Task: estimate the ωB97X-D3(BJ) result for gaseous V(SiMe3)Cl3⁺ (triplet, rearranged, cation of: trichloro(trimethylsilyl)vanadium).
Answer: Hirshfeld charge on the V atom 0.42 e, least positive Hirshfeld charge on one Cl atom -0.08 e, most positive Hirshfeld charge on one Cl atom 0.08 e, Hirshfeld spin population on the V atom 1.83, lowest Hirshfeld spin population on one Cl atom 0.02 and highest Hirshfeld spin population on one Cl atom 0.04

Q: What does ωB97X-D3(BJ) give for gaseous V(NtBu)I3⁺ (doublet, cation of: (tert-butylimido)triiodovanadium)?
A: The Hirshfeld charge on the V atom is 0.28 e, the Hirshfeld charge on the tert-butylimido ligand is 0.17 e, the least positive Hirshfeld charge on one I atom is 0.10 e, the most positive Hirshfeld charge on one I atom is 0.23 e, the Hirshfeld spin population on the V atom is -0.07 and the Hirshfeld spin population on the tert-butylimido ligand is 0.03.

Q: What does ωB97X-D3(BJ) give for gaseous VCpF (name: (cyclopentadienyl)fluorovanadium)?
A: The Hirshfeld charge on the V atom is 0.38 e, the Hirshfeld charge on the cyclopentadienyl ligand is -0.06 e, the Hirshfeld charge on the F atom is -0.32 e, the Hirshfeld spin population on the V atom is 2.77, the Hirshfeld spin population on the cyclopentadienyl ligand is 0.21 and the Hirshfeld spin population on the F atom is 0.02.